We ran PBEsol on SrSnO3 in P4/mbm and found that its formation energy per atom is -2.32 eV/atom.

When NaHS in No. 11 (under +1.8% shear between [001] and [010]) is calculated with PBEsol, the lowest ω_opt(Γ) (< 0 if imaginary) is 75.46 cm^-1.

When AgCu5Pb2 in No. 38 is calculated with SevenNet-l3i5 (machine-learned potential), the average volume per atom is 16.9 Å³/atom.

When monoclinic HfO2 is calculated with PBEsol (remark: doubtful), the directional harmonic mean hole mass ⟨1/mh*⟩⁻¹ is 2.622 m_e.